Computed values

r2SCAN shifted to the HSE06 gap+SOC run on GeSb2Te4 (GST124) (Pbam) finished: calculated optical absorption onset relative to Eg = 0.54 eV, energy at which direct absorption first reaches 10 per micrometre = 1.12 eV, linear absorption coefficient (direct transitions, 589 nm) = 41 per μm, photovoltaic efficiency limit of a 0.5 μm film from direct optical transitions = 6.8 %
r2SCAN+rVV10 shifted to the HSE06 gap run on C34H30N4S2 (P-1) finished: calculated optical absorption onset relative to Eg = 0.50 eV, energy at which direct absorption first reaches 10 per micrometre = 2.25 eV, linear absorption coefficient (direct transitions, 589 nm) = 0.00 per μm, photovoltaic efficiency limit of a 0.5 μm film from direct optical transitions = 7.8 %
r2SCAN+U shifted to the HSE06 gap run on K3Ta2MoO9 (C2/m) finished: calculated optical absorption onset relative to Eg = 1.75 eV, energy at which direct absorption first reaches 10 per micrometre = 2.76 eV, linear absorption coefficient (direct transitions, 589 nm) = 0.063 per μm, photovoltaic efficiency limit of a 0.5 μm film from direct optical transitions = 3.9 %
r2SCAN shifted to the HSE06 gap run on TbRhO3 (Pnma) (remark: 4f levels left out) finished: calculated optical absorption onset relative to Eg = 0.24 eV, energy at which direct absorption first reaches 10 per micrometre = 3.08 eV, linear absorption coefficient (direct transitions, 589 nm) = 0.00 per μm, photovoltaic efficiency limit of a 0.5 μm film from direct optical transitions = 6.8 %